First-principles data

Compound  Case  Functional  Remark  Core-level O 1s binding-energy shift (relative to its element's mean in the defect-free film) [eV]
amorphous InGaZnO4 of low density (5.53 g/cm³)  O atom (of a hydroxyl; neighbours Ga at 1.84 Å (which has 5 O), Zn at 1.95 Å (4 O); H at 0.962 Å; 0.96 Å from the defect) at interstitial H (charge -1; as a hydroxyl; nearest metals Ga at 2.4 Å, Zn at 2.5 Å, Ga at 2.7 Å, In at 2.9 Å and Zn at 3.0 Å)  r²SCAN ΔSCF  a learned potential made the glass; metals trap two of the electrons, and in HSE06 such forms are almost never as stable as charge +1; includes a lasting rearrangement of the glass; without the cell's charged background, about 0.2 eV higher per unit of positive charge  1.50